perovskite VSrO3, +2.4% equibiaxial strain in (110), other strain components zero by GGA-PBEsol => nearest-neighbor distance averaged over all atoms 2.089 Å, shortest O nearest-neighbour distance 1.931 Å, largest O–ligand distance in the first coordination shell 1.953 Å